We ran HISS on a regular As-As bond with added 2 H near the interface of Al2O3 on As-terminated GaAs(001) (1.0 Å into the GaAs from interface 1, the upper As-terminated (001) face of GaAs against Al2O3) (remark: one site in one model; shallow levels aren't counted) and found that its lowest-energy charge state over the entire GaAs bandgap is 0.00 e.